{"formula": "Mo5TaN9", "sg": "Cm", "case": "(20-1) slab", "xc": "r²SCAN", "E_surf [J m-2]": 2.13}
{"formula": "Zn3(BO3)2", "sg": "Pnnm", "case": "(011) surface", "xc": "r²SCAN", "E_surf [J m-2]": 0.58}
{"formula": "Al9Mg2LiSb8Te4", "sg": "I222", "case": "(230) slab", "xc": "r2SCAN+rVV10", "E_surf [J m-2]": 0.64}
{"formula": "ScSbO3", "sg": "R3m", "case": "(11-20) slab", "xc": "r²SCAN", "E_surf [J m-2]": 1.12}
{"formula": "CrB-type MnB", "case": "(010) slab", "xc": "r²SCAN", "E_surf [J m-2]": 2.29}
{"formula": "Ga2Co3Be10Cu5O10", "sg": "P3m1", "case": "(01-11) slab", "xc": "r²SCAN", "remark": "perhaps lowered by a distortion", "E_surf [J m-2]": 1.60}
{"formula": "Zn24Se6S17", "sg": "Pm", "case": "(031) slab", "xc": "r²SCAN", "remark": "may be polar", "E_surf [J m-2]": 0.60}
{"formula": "SnCuNaTeSe", "sg": "Pnma", "case": "(201) slab", "xc": "r²SCAN", "E_surf [J m-2]": 0.22}
{"formula": "WTa2C3", "sg": "Pnma", "case": "(111) slab", "xc": "r²SCAN", "E_surf [J m-2]": 2.95}
{"formula": "V18PtSi18As17", "sg": "P4mm", "case": "(001) surface", "xc": "r²SCAN", "E_surf [J m-2]": 1.02}
{"formula": "LaNiSn2", "sg": "Cmcm", "case": "(001) surface, no spin", "xc": "r²SCAN", "E_surf [J m-2]": 0.92}
{"formula": "MgRh2Ga", "sg": "Fm-3m", "case": "(331) surface", "xc": "r²SCAN", "E_surf [J m-2]": 2.00}
{"formula": "ZnRhNbMg", "sg": "F-43m", "case": "(331) slab", "xc": "r²SCAN", "remark": "may be polar", "E_surf [J m-2]": 1.92}
{"formula": "C8O15S", "sg": "R3", "case": "(11-23) slab", "xc": "r2SCAN+rVV10", "E_surf [J m-2]": 0.11}
{"formula": "Cu6GeMoS8", "sg": "F-43m", "case": "(100) slab", "xc": "r²SCAN", "E_surf [J m-2]": 0.44}
{"formula": "ZnMn4C2", "sg": "Pnma", "case": "(100) slab", "xc": "r²SCAN", "E_surf [J m-2]": 1.65}